First-principles data

According to r²SCAN, W substituting for Ni at the Σ5 (210)[001] symmetric tilt grain boundary in CsCl-type NiAl (2.73 solute atoms per nm²) (remark: the solute changed the boundary's structure) has a minimum W-Ni internuclear distance of 2.41 Å, a minimum W-Al internuclear distance of 2.54 Å, a Bader charge of the W solute of -2.10 e and a solute-induced expansion normal to the boundary (relative to the clean boundary) of 0.10 Å.